DFT results

With HSE06, we obtain for LaYTa2O8 (P2/c) (2 + 2 superlattice) a mean nearest-neighbour (NN) distance of yttrium for a coordination number of 8 of 2.420 Å and a mean nearest-neighbour (NN) distance of lanthanum for a coordination number of 8 of 2.482 Å.